Computed values

Crystal; Symmetry; Case; Functional; Remark; Result
C₂HfLu₂; Immm, No. 71; -; HSE06 hybrid DFT; -; "mean density of states in a window of roughly ±0.4 eV centred on E_F 0.238 states/eV per atom; highest zone-center phonon frequency of the computed cell 623.7 cm⁻¹"
Ir₃Mn; P4/mmm, No. 123; +1.5% biaxial strain in the (110) plane; MS1; not the ground state; "mean density of states in a window of roughly ±0.4 eV centred on E_F 0.963 states/eV per atom; largest local magnetic moment (spin contribution) 3.137 Bohr magnetons"
S₆Sn₃Te₂Ti; P3m1, No. 156; -; DFT-LDA; -; mean density of states in a window of roughly ±0.4 eV centred on E_F 0.298 states/eV per atom
NiPtTe₁₀; C2/m, No. 12; -; DFT-LDA; -; mean density of states in a window of roughly ±0.4 eV centred on E_F 0.445 states/eV per atom
ordered AlSnSe₀.₅S₁.₅; Fmm2, No. 42; -; DFT (PBEsol); -; "mean density of states in a window of roughly ±0.4 eV centred on E_F 0.278 states/eV per atom; G_H 17.42 GPa; Hill-averaged Young's modulus 45.89 GPa; highest zone-center phonon frequency of the computed cell 466.8 cm⁻¹; ΔH_mix relative to AlSnS₂ (I4/mcm) and AlSnSe₂ (I4/mcm) -0.865 meV per atom; Poisson's ratio (Hill) 0.318"
AlCa₂LaO; P4/mmm, No. 123; -; AM05; -; mean density of states in a window of roughly ±0.4 eV centred on E_F 0.376 states/eV per atom
N₂Ti₃Zn; P6₃/mmc, No. 194; -; SG4; -; mean density of states in a window of roughly ±0.4 eV centred on E_F 0.497 states/eV per atom
ordered Hf₀.₅Ti₀.₅N; R3̄m, No. 166; -; r²SCAN+rVV10; -; mean density of states in a window of roughly ±0.4 eV centred on E_F 0.379 states/eV per atom
Ag₂Ca₃P₄Zn₂; P3̄m1, No. 164; -; mBEEF; -; mean density of states in a window of roughly ±0.4 eV centred on E_F 0.049 states/eV per atom
CuIn₆Ni₂Pd₃; R3̄, No. 148; on the lattice of Pd3CuAu2In6; DFT (PBEsol); -; mean density of states in a window of roughly ±0.4 eV centred on E_F 0.457 states/eV per atom
Hf4PbGeAs6; I-42m; -; rev-vdW-DF2; -; mean density of states in a window of roughly ±0.4 eV centred on E_F 0.398 states/eV per atom
AuBiGe; P3m1, No. 156; -; r2SCAN meta-GGA; -; mean density of states in a window of roughly ±0.4 eV centred on E_F 0.448 states/eV per atom